Compound & Space group & System & Functional & Remark & Net magnetic moment [μB per atom] \\
\hline
CrGaSe$_{3}$ & P2$_{1}$/m, no. 11 & free-standing 2D crystal, 1 layer & rVV10 & - & 0.60 \\
(110)-oriented IrRhCoAl$_{3}$ surface & P4mm, no. 99 & 6.2 Å film & DFT-r2SCAN & doubtful & 0.14 \\
Mn$_{4}$Ir$_{2}$Co$_{4}$CuAuAl$_{4}$ & I$\bar{4}$2m, no. 121 & - & DFT-r2SCAN & - & 1.25 \\
UNI & P4/nmm, no. 129 & free-standing 2D crystal, 1 layer & DFT (LDA) & - & 0.67 \\
(010)-oriented CoPt$_{3}$Ni$_{3}$ surface & Imm2, no. 44 & 9.0 Å film & DFT (LDA) & - & 0.72 \\
Mn$_{2}$CoNi$_{12}$ & C2/m, no. 12 & - & DFT-PBEsol & - & 0.85 \\
V$_{3}$Se$_{4}$ & C2/m, no. 12 & - & HSEsol & not the ground state & 0.29 \\
(101)-oriented CaCoF$_{4}$ surface & I4$_{1}$/a, no. 88 & 9.4 Å film & N12 & - & 0.50 \\